Calculated properties

With DFT-HSE06, we obtain for a Li–P defect pair (Li_Ga–P_N) in wurtzite gallium nitride (space group P6_3mc) (charge -1, spin 1/2, about C3v symmetry, nucleus: Ga with 4 N at 1.89 to 1.97 Å, 3.62 Å from the atom with the most spin, mean of 6 alike) a quadrupole coupling eQVzz/h of ⁶⁹Ga of -20.2 MHz, a field-gradient asymmetry η of 0.30, a net spin on the atom (in its Voronoi cell) of -0.002 electrons, a net s spin on the atom (in its PAW sphere) of -0.001 electrons and a net p spin on the atom (in its PAW sphere) of -0.001 electrons. With RPBE//r2SCAN+rVV10, we obtain for the reaction O-H* + O-TiCl3* → (O)2TiCl2* + HCl (later ligand exchange; following O-H* + TiCl4 → O-TiCl3* + HCl; the grafted Ti is bonded to two O and one OH of the surface) on monoclinic HfO2(001) hydroxylated to 7.6 bridging OH/nm² (1.06 nm² supercell) (remark: r2SCAN+rVV10 missed its lab check on barriers; no saddle was found) an activation barrier of 1.34 eV. With HSE06//r2SCAN+rVV10, we obtain for initially clean In0.5Ga0.5As(110) after adsorption of 1.4 Cl atoms per nm² (1.46 nm² surface cell) (remark: a rebuilt layer, which a real surface needn't reach; r2SCAN+rVV10 missed its lab check on level shifts; the alloy is an ordered stand-in) a highest occupied level of the slab's upper half (relative to vacuum) of -5.64 eV and a lowest unoccupied level of the slab's upper half (relative to vacuum) of -4.14 eV. Calculations on a shorted capacitor of polar (Pca21) HfO2 (001) between W(110) electrodes (8 cation planes thick, bcc W strained to fit the film, abrupt single-domain model, polarization counted from cubic fluorite, with 1/2 O added and 1/2 H added for each outermost cation at its top interface) with LDA on r2SCAN+rVV10 geometries (remark: not checked against measurements; such voltages were far off in lab checks, mostly with the wrong sign) yield a built-in voltage (top electron barrier minus bottom, at zero displacement field) of -0.01 V. Calculations on the recoil ejection of N from the surface of initially bare Cu(110), then modified (added N: 2.8 per nm²) (kick along the outward normal to the N atom, which has 4 N-Cu bonds to the surface and lies 0.02 Å below the highest atom, 0.72 nm² cell at 0 K) with r2SCAN+rVV10 on r2SCAN geometries (remark: the same calculation in r2SCAN missed its lab check on differences between elements' cohesive energies) yield a frozen-atom removal energy (to take neutral N far away with every atom frozen) of 4.84 eV. Calculations on a Ga–Zr defect pair (Ga_Al–Zr_Al) in alpha-alumina (space group R-3c) (charge 0, spin 1/2, about C1 symmetry, nucleus: Ga with 6 O at 1.89 to 2.08 Å, part of the defect, 2.85 Å from the atom with the most spin) with r2SCAN on HSE06 geometries (remark: this charge is never the stable one; the isotropic part lacks core polarization; in a test radical the isotropic part was over 25% off the all-electron value) yield an isotropic ⁶⁹Ga hyperfine coupling a of -9.32 MHz and an axial ⁶⁹Ga hyperfine coupling b (A∥ = a + 2b) of 0.96 MHz. Calculations on P21/c ZrO2 with 18.8% of the cations replaced by Tb, charge-balanced by O vacancies at 4.69% site concentration (relaxed lattice parameters and positions (zero stress), one Zr26Tb6O61 SQS, no configurational averaging) with DFT-HSE06 (remark: not checked against measurements) yield a mean optical permittivity of 4.32. Calculations on the etch step (*O)2SiCl2 + HCl(g) + H2O(g) → (*O)SiCl3 + *OH + H2O(g) (HCl breaking the Si-O back bond, with H2O as the proton's relay) on geminal-silanol-terminated α-quartz SiO2(0001) (9.7 OH nm⁻²) (1.44 nm² surface cell) with HSE06-D3(BJ)//r2SCAN+rVV10 with a CCSD(T) cluster correction (remark: r2SCAN+rVV10 missed its lab check on barriers; a lower path may exist) yield a transition-state energy (relative to the separated reactants) of 1.48 eV and a reverse barrier (from the adsorbed products) of 1.32 eV. Calculations on the NH2* + O* → NH* + OH* step on the (101) facet of θ-phase CuAl2 with Al/Cu termination with r2SCAN+rVV10//rev-vdW-DF2 (remark: not checked against measurements) yield a reaction energy (each species adsorbed separately) of 0.83 eV. With LDA on r2SCAN+rVV10 geometries, we obtain for a shorted capacitor of wurtzite ZnO (0001) between Mo(110) electrodes (8 cation planes thick, bcc Mo strained to fit the film, single domain) (remark: the same calculation in r2SCAN+rVV10 missed its lab check; an interface reacted; carriers spilled into the film in r2SCAN+rVV10, so barriers and fields reflect a pinned band edge, not the interface; includes any change in the interface's bonding) a change in the electron barrier on polarization switching (pointing away from the electrode minus toward it) of -0.04 eV. Calculations on the ligand transfer F* + BCl3 → Cl* + BFCl2, which hands Cl to a top Ga atom (originally bonded to 5 F) on fivefold site of GaF3(01-12) (2.01 nm² surface cell) with rev-vdW-DF2//r2SCAN+rVV10 (remark: not checked against measurements) yield an energy of the most strongly bound state found (relative to the separated reactants) of -1.72 eV. Calculations on α-Ga2O3 (R-3c) doped with Zr on 3.12% of the Ga sites (1.3×10²¹ cm⁻³) (without spin-orbit coupling, periodic arrangement of neutral dopant atoms, undoped bulk r2SCAN cell dimensions) with DFT-r2SCAN (remark: not checked against measurements) yield a shift of the valence band edge on doping (aligned at the host's cores) of -0.064 eV, a spectral weight kept by the valence band edge of 96 %, a share of the valence band edge on Zr of 0.1 %, a shift of the conduction band edge on doping (aligned at the host's cores) of 0.063 eV, a spectral weight kept by the conduction band edge of 96 % and a share of the conduction band edge on Zr of 0.4 %. Calculations on the HI adsorbate on a tetragonal WSi2(112) slab with Si termination and a pre-existing I adlayer of 6.4 atoms nm⁻² (surface cell area 1.24 nm²) with rev-vdW-DF2 (remark: this method missed its lab check on clean surfaces; the surface itself rearranges) yield an adsorption energy (negative if bound) of -0.28 eV. Calculations on CH2 adsorbed on Rh(111) precovered with 1.9 acac per nm² (1.57 nm² cell, acac: acetylacetonate) with r2SCAN+rVV10//rev-vdW-DF2 (remark: the same calculation in rev-vdW-DF2 missed its lab check on clean surfaces; the slab's lower magnetic state isn't used; the clean surface's cell may differ in width) yield a change in adsorption energy from the clean surface (positive if weaker) of 0.13 eV. With DD-PBE0 on HSE06 geometries, we obtain for Re on Sn's site in rutile SnO2 (charge +2, spin 1/2, about D2h symmetry, nucleus: Sn with 6 O at 2.04 to 2.17 Å, 3.76 Å from the atom with the most spin, mean of 4 alike) a net spin on the atom (in its Voronoi cell) of 0.003 electrons. With r2SCAN molecular dynamics, we obtain for one impact of a neutral 50 eV Ar atom on bare Mo(110) (incident along the normal, on a line that passes 0.87 Å from Mo at the top and 0.84 Å from Mo 2.1 Å below the top, slab at 0 K, depths below the host's highest atom, negative above it) (remark: one trajectory, not a mean) a gain in potential energy (at 24.2 fs) of 22.18 eV, a gain in potential energy (at 30.9 fs) of 15.03 eV, a gain in potential energy (at 55.4 fs) of 14.76 eV, a gain in potential energy (at 66.4 fs) of 20.88 eV, a gain in potential energy (at 77 fs) of 19.87 eV and a gain in potential energy (at 98 fs) of 25.30 eV. With rev-vdW-DF2, we obtain for bond cleavage in Si3H8* giving SiH3SiHSiH3* + H* on Si-terminated C54-TiSi2(111) after preadsorption of 5.9 I atoms nm⁻² (surface cell area 1.36 nm²) (remark: not checked against measurements; it may split as it lands; the surface itself rearranges; the layer rearranges into a higher form than its reference, and a lower one may exist; the layer has a lower arrangement that the search missed) a reaction energy (each species adsorbed separately) of -0.04 eV. With BEEF-vdW on rev-vdW-DF2 geometries, we obtain for an ordered monolayer of the thiol C18H38S (R-SH → RS* + ½ H2, R = octadecyl) on bare CoSi2(111), ending in a Si-Co-Si trilayer (3.28 molecules per nm², 2 per cell) (remark: this kind of calculation missed its lab check; such changes were mostly too negative) a change in work function on coating of -1.54 eV. With transition-state theory with Eckart tunneling on PW6B95-D3(BJ)//ωB97X-D3(BJ), we obtain for the protolysis reaction WBr5(g) + CH3CH(CH3)OH(g) → W(CH3CH(CH3)O)Br4(g) + HBr(g) (remark: the same calculation in ωB97M-V missed its lab check on rates; overstated, as the saddle lies below the reactants; strong spin-orbit coupling is left out) a log10 of the rate constant in cm³ molecule⁻¹ s⁻¹ (100 °C, high-pressure limit) of -14.8, a log10 of the rate constant in cm³ molecule⁻¹ s⁻¹ (200 °C, high-pressure limit) of -15.1, a log10 of the rate constant in cm³ molecule⁻¹ s⁻¹ (300 °C, high-pressure limit) of -15.2 and a log10 of the rate constant in cm³ molecule⁻¹ s⁻¹ (400 °C, high-pressure limit) of -15.3. Calculations on the aqueous cleavage of the Sn-O bond of Sn(CH3)(OH)2-OSn(OH)2CH3 (a cluster model of a tin-oxo resist) by two HF (3 further explicit waters, etchant at 1 mol/L, its parts already together, a path on which the metal first binds the new group) with ωB97M-V/SMD//B3LYP-D4 (remark: this method missed its lab check; includes the metal's uptake of water; the metal may hold too few waters; forms with a further bridge, which can be much lower, were left out) yield an electronic energy of the product complex relative to the separated reactants of -138.3 kJ/mol. Calculations on a substitutional P at the Si dangling-bond site (three N neighbours) near the interface between Si3N4 and the polar faces of Al0.25Ga0.75N (1.0 Å from the N-face Al0.25Ga0.75N (000-1) interface (interface 2) into the amorphous Si3N4) with HISS (remark: one site in one model; the defect moves or rebonds away from this site; the same calculation in HSE06 missed its lab check) yield a transition level above valence band of Al0.25Ga0.75N (+2/0) of 2.25 eV. With DFT-HSE06, we obtain for a Be–vacancy defect pair (Be_Al–V_As) in zinc-blende aluminum arsenide (most stable geometry for each charge state) (remark: not checked against measurements) a lowest principal value of the elastic dipole (positive if it expands the crystal) (charge -1, Fermi level at the valence band top) of -20.6 eV, a middle principal value of the elastic dipole (positive if it expands the crystal) (charge -1, Fermi level at the valence band top) of -10.1 eV and a highest principal value of the elastic dipole (positive if it expands the crystal) (charge -1, Fermi level at the valence band top) of -5.9 eV. Calculations on polar orthorhombic (Pca21) HfO2 with Y on 6.25% of the cation sites and H on 3.12% of the anion sites (stress-free, one quasi-random Hf30Y2O62H2 cell, single domain, axis 1 the long one and 3 along the polarization as counted from fluorite) with r2SCAN+rVV10 yield a clamped-ion piezoelectric constant e33 of 0.58 C/m², an internal-strain part of the piezoelectric constant e33 of -1.93 C/m² and a clamped-ion elastic constant C33 of 441 GPa. With r2SCAN+rVV10, we obtain for a surface O atom (bonded to H and Si, and to Si of the adsorbate; donating an H bond to O; 0.1 Å below the adsorbate-free surface's top heavy atom) beside intact adsorbed SiH2 on Si(100)-(2×1):H,OH with one of each on every dimer and all OH along the same edge of the row (adsorption density 0.85 nm⁻²) (remark: the surface is metastable, as it has a lower form; at best metastable, as a reacted form is lower) a bond length O-H of 0.98 Å, a bond length O-Si of 1.74 Å, a bond length O-Si (to the adsorbate) of 1.89 Å and a hydrogen-bond length from H to its acceptor (donated to O) of 2.07 Å. Calculations on an intermediate of the gas-phase ligand exchange ScCp2Cl + Al(CH3)3 → Sc(CH3)CpCl + Al(CH3)2Cp (singlet state, old and new bonds both present) with PW6B95-D3(BJ)//ωB97X-D3(BJ) (remark: not checked against measurements) yield an enthalpy at 298 K relative to the separated reactants of -44.0 kJ/mol. With r2SCAN+rVV10//rev-vdW-DF2, we obtain for the reaction Sc(Me-amd)3* → Sc(Me-amd)2* + Me-amd* on Sc/Si-terminated ScSi(010) (axes c < a < b) (Me-amd: N,N'-dimethylacetamidinate) (remark: the same calculation in rev-vdW-DF2 missed its lab check; DFT didn't follow the whole path) an activation barrier from the adsorbed reactant of 0.92 eV and an energy of the transition state relative to the gas-phase reactant of -3.31 eV. With DFT-r2SCAN, we obtain for an As vacancy with added 2 F near the interface of Al2O3 on Ga-terminated GaAs(001) (1.7 Å into the GaAs from interface 1, the upper cation-terminated (001) face of GaAs against Al2O3) (remark: one site in one model; the defect moves or rebonds away from this site; not checked against measurements) a binding energy (positive if bound) relative to 2 free F atoms (Fermi level at the CBM of GaAs) of 10.07 eV. With HSE06 (relaxed in HSE06), we obtain for one added water molecule (whole or as two hydroxyls) in amorphous Ga2O3 (remark: a learned potential made the glass; not checked against measurements, and a related check on crystals missed) a standard deviation over sites beside voids of the energy as two hydroxyls less that as the whole molecule of 0.32 eV. With r2SCAN+rVV10, we obtain for the band of the symmetric stretch of H bonded to Ru and Si (mixed with the antisymmetric stretch of H bonded to Ru and Si; 2 modes per cell) at the reacting site after the step SiH3(NiPr2) → SiH3* + NiPr2* on clean Ru(0001) surface (cell area 1.0 nm²) (remark: not checked against measurements; the product may have lower forms) an infrared intensity (per cell, field normal to the surface) of 10 km/mol. With HISS, we obtain for substitutional N on the O site in amorphous Ga-Zn-O (Ga:Zn = 1:2) (averaged across sites) (remark: a learned potential made the glass; not checked against measurements, and a related check on crystals missed; a single hole may be bound too weakly) an effective correlation energy U of 0.48 eV. Calculations on the reaction I(g) → I(surface) on initially bare W(110), after adsorbing 10.6 I per nm² (0.85 nm² cell) with rev-vdW-DF2//r2SCAN+rVV10 (remark: r2SCAN+rVV10 missed its lab check; a rebuilt layer, which a real surface needn't reach) yield a mean reaction energy (from zero up to this coverage) of -2.46 eV. Calculations on the recoil ejection of AlCl from the surface of clean Al(110) + 1.1 Cl/nm² (kick along the outward normal to the group fragment of 1 Al and 1 Cl as a whole, which has 7 Al-Al bonds to the surface and whose Al lies 2.15 Å below the highest atom, 0.90 nm² cell at 0 K, one trajectory after a recoil of 2.704 eV) with r2SCAN molecular dynamics yield a force pulling the fragment of 1 Al and 1 Cl back (at 20.77 fs) of 1.18 eV/Å, a force pulling the fragment of 1 Al and 1 Cl back (at 38 fs) of 1.29 eV/Å, a force pulling the fragment of 1 Al and 1 Cl back (at 65.19 fs) of 1.04 eV/Å, a force pulling the fragment of 1 Al and 1 Cl back (at 92.46 fs) of 0.68 eV/Å, a force pulling the fragment of 1 Al and 1 Cl back (at 135.31 fs) of 0.47 eV/Å and a force pulling the fragment of 1 Al and 1 Cl back (at 189.85 fs) of 0.18 eV/Å.